First-principles data

r²SCAN+rVV10 run on bare Ru(0001), bis(ethylcyclopentadienyl)ruthenium adsorbed on a full inhibitor layer of chlorotrimethylsilane (bound by SiMe3Cl → SiC3H8Cl* + ½ H2; 1.9 per nm²), 1.57 nm² cell finished: nearest-neighbor distance from the molecule's C to surface Ru = 2.43 Å, height of the precursor Ru atom above the topmost heavy atom of the undisturbed layer = -0.2 Å, Q_Bader(adsorbate) = 0.01 e